First-principles data

PbMgSSe in P2/m; r²SCAN; density: 5.878 g/cm³; mean distance to the nearest neighbour: 2.871 Å; lattice constant a: 7.079 Å; lattice constant b: 4.092 Å; lattice constant c: 7.082 Å; β of the conventional cell: 109.4 °
Ag2Se3 in R-3m; r²SCAN+D3(BJ); density: 7.388 g/cm³; mean distance to the nearest neighbour: 2.679 Å; lattice constant a: 3.857 Å; lattice constant c: 23.69 Å; mean distance from the Se site to its 6 nearest neighbours: 2.755 Å
ClINiO2Sr2 in #107; r²SCAN; density: 4.898 g/cm³; mean distance to the nearest neighbour: 2.487 Å; lattice constant a: 3.947 Å; lattice constant c: 18.64 Å; mean distance from the Ni site to its 4 nearest neighbours: 1.974 Å
Al2As4InN7 in #160; PBEsol; density: 4.643 g/cm³; mean distance to the nearest neighbour: 1.969 Å; lattice constant a: 3.188 Å; lattice constant c: 69.04 Å; mean distance from the As site to its 4 nearest neighbours: 2.215 Å
B2GaO6Sr in #148; PBEsol; density: 4.051 g/cm³; mean distance to the nearest neighbour: 1.547 Å; lattice constant a: 4.850 Å; lattice constant c: 16.60 Å; mean distance from the Ga site to its 6 nearest neighbours: 1.980 Å
Ag2Cu2Pt3 in #12; PBEsol; density: 15.21 g/cm³; mean distance to the nearest neighbour: 2.655 Å; lattice constant a: 9.033 Å; lattice constant b: 2.756 Å; lattice constant c: 8.166 Å; β of the conventional cell: 94.37 °
S2Sc2Se in #166; HSE06+D3; density: 3.396 g/cm³; mean distance to the nearest neighbour: 2.546 Å; lattice constant a: 3.779 Å; lattice constant c: 27.64 Å; mean distance from the Sc site to its 6 nearest neighbours: 2.655 Å
ClF6Rb in #166; HSE06; density: 2.890 g/cm³; mean distance to the nearest neighbour: 1.945 Å; lattice constant a: 5.562 Å; lattice constant c: 15.11 Å; mean distance from the Rb site to its 12 nearest neighbours: 3.161 Å
BiO8SbSrZr in #8; HSE06; density: 6.425 g/cm³; mean distance to the nearest neighbour: 2.041 Å; lattice constant a: 6.863 Å; lattice constant b: 7.248 Å; lattice constant c: 6.625 Å; mean distance from the Bi site to its 4 nearest neighbours: 2.085 Å
O7Si2VZr in #5, ferromagnetic (010) sheets with alternating magnetization; r²SCAN; density: 4.000 g/cm³; mean distance to the nearest neighbour: 1.711 Å
ordered CuAl0.5In2.5P2S2 in #121; HSE06; density: 4.457 g/cm³; mean distance to the nearest neighbour: 2.408 Å; lattice constant a: 5.702 Å; lattice constant c: 22.47 Å; mean distance from the Al site to its 4 nearest neighbours: 2.372 Å
AgKO2 in #15; HSE06; density: 3.698 g/cm³; mean distance to the nearest neighbour: 2.170 Å; lattice constant a: 6.813 Å; lattice constant b: 8.640 Å; lattice constant c: 5.792 Å; β of the conventional cell: 109.5 °